Calculated properties

* BaSr₅In₂Ga₂Sn₄ (space group C2): MS0 (remark: doubtful: it includes the strain energy of another functional's geometry) formation energy referenced to the Imm2 phases of Ba₃InGaSn₂ and Sr₃InGaSn₂ 5.943 meV per atom
* InGaO₂(112̄0) slab (space group R3̄m), 9.0 Å film: SevenNet-0 (machine-learned potential) surface energy per unit area 0.57 J/m²
* CuGaAl(1 0 0) slab (space group P4/nmm), 22.4 Å film: DFT-LDA computed energy band gap 0.00 eV
* La2NiCu3Si4 (space group P-4m2), Pt substituting for Cu (site 1 of 3), 1 in 9: SOGGA11 density of electronic states g(E) within roughly 0.4 eV on either side of the Fermi level 0.398 states/eV per atom
* Heusler ZrCu₂In(1 1 0) slab, 9.0 Å film: r²SCAN mean nearest-neighbour distance 2.721 Å, slab thickness d between the centres of the outermost atoms 7.103 Å, separation of the closest pair of atoms 2.678 Å
* PtAgCu6 (space group P4/mmm), neutral Pt-on-Ag antisite, 32-atom cell, from the pure elements: GGA-PBEsol defect formation energy -0.89 eV
* Hf₅TaRu₆(0 0 1) slab (space group Immm), 20.3 Å film: HSE computed energy band gap 0.00 eV
* Ag₃Cu₄ (space group P1): HSE density of electronic states g(E) within roughly 0.4 eV on either side of the Fermi level 0.229 states/eV per atom
* Sr2IrZn (space group R3m), (11-20) surface, 19.5 Å film: r²SCAN mean nearest-neighbour distance 2.779 Å, slab thickness d between the centres of the outermost atoms 17.46 Å, separation of the closest pair of atoms 2.415 Å
* Lu3Sc3Ru4Al2 (space group I4/mmm): r2SCAN+rVV10 density of electronic states g(E) within roughly 0.4 eV on either side of the Fermi level 0.476 states/eV per atom
* Ni3CuAl6 (space group P3m1), Ga substituting for Al (site 1 of 6), 4.17% Ga: HSE density of electronic states g(E) within roughly 0.4 eV on either side of the Fermi level 0.178 states/eV per atom
* Ca₂YAu₂AgIn₃(0 1 0) slab (space group Amm2), 6.8 Å film: r2SCAN+SOC computed energy band gap 0.00 eV
* Ti8C5 (space group R-3m), Sn substituting for Ti (3-fold site), 1 in 16: HSE density of electronic states g(E) within roughly 0.4 eV on either side of the Fermi level 0.314 states/eV per atom
* Sr₂CoZnO₂Se₂ (space group Cm), neutral O interstitial, 32-atom cell: r²SCAN displacement d_max of the most displaced host atom 0.558 Å
* Hg₃Zn₂Te₅ (space group I4̄m2): GGA-PBEsol formation energy per atom -0.24 eV/atom
* LiGa₂₃Ge₃ (space group C2): r²SCAN density of electronic states g(E) within roughly 0.4 eV on either side of the Fermi level 0.366 states/eV per atom
* Rb2NiBr4Cl2 (space group I4/mmm): r2SCAN+rVV10 volume 27.9 A^3/atom
* Rb₂TeSe₂ (space group Cc): HSE computed largest gap near EF 1.563 eV, computed E_LUMO − E_HOMO 1.563 eV
* Re₂S₃Te (space group P1̄), Cl-on-S substitution (site 2 of 3), 1 in 18: rVV10 total spin moment per cell 1 Bohr magnetons, maximum atom-resolved spin moment 0.498 Bohr magnetons
* Mg2CdZnSe4 (space group I-42m), I substituting for Se, 1 in 16: DFT-LDA (remark: doubtful: it includes the strain energy of another functional's geometry) substitutional energy 1.28 eV
* Sc₄RhCo₂Zn (space group R3̄m): PBEsol+DMFT largest persistent d-electron local moment in the paramagnet 0.311 Bohr magnetons, maximum short-time (τ = 0) d-shell moment 1.467 Bohr magnetons
* CsBC2F8 (space group P21/m), O substituting for F (site 2 of 5), 1 in 16: HLE16 total spin moment per cell 1.005 Bohr magnetons, maximum atom-resolved spin moment 0.364 Bohr magnetons
* Mg₂GaAl₃O₈ (space group R3m): RS-DDH median of the optical transition energies 15.73 eV
* BaSrZnP₂ (space group Cmc2₁): GGA-PBEsol bulk elastic modulus 49 GPa
* Pd₅PbBi (space group P4/mmm): GGA-PBEsol computed energy band gap 0.00 eV
* LiTl2SbCl6 (space group C2/m), Ti substituting for Sb, 1 in 4: HSE computed largest gap near EF 2.890 eV, computed E_LUMO − E_HOMO 2.890 eV, total spin moment per cell 1 Bohr magnetons, maximum atom-resolved spin moment 0.872 Bohr magnetons
* Cs₄Fe₂O₅ (space group C2/c), Mg-on-Fe substitution, 1 in 8: r²SCAN (remark: not the ground state) a-axis length 7.441 Å, cell length b 18.17 Å, cell length c 7.709 Å, ⟨d⟩ from the doped site to its 4 NNs 1.982 Å, relative change in volume per atom -0.054 %
* Y₅ScCu₄ (space group P4/mmm), neutral Cu vacancy (site 1 of 2), 40-atom cell, from the pure elements: DFT-LDA (remark: doubtful: it includes the strain energy of another functional's geometry) defect formation energy 1.26 eV
* AgAl (space group P21/m), neutral Al-on-Ag antisite (site 1 of 2), 32-atom cell: r2SCAN+rVV10 density of electronic states g(E) within roughly 0.4 eV on either side of the Fermi level 0.231 states/eV per atom
* Mg4La2IrRh (space group Amm2), (010) surface, 10.4 Å film: HSE12s (remark: doubtful: it includes the strain energy of another functional's geometry) surface energy per unit area 0.94 J/m²
* Ag₂SbF₈(0 0 1) slab (space group C2/m), 8.8 Å film: BEEF-vdW (remark: doubtful: it includes the strain energy of another functional's geometry) surface energy per unit area 0.17 J/m²
* MgPt₃ (space group Pm3̄m), neutral antisite Pt on the Mg sublattice, 32-atom cell, Pt-rich: r2SCAN+SOC (remark: doubtful) defect formation energy -0.10 eV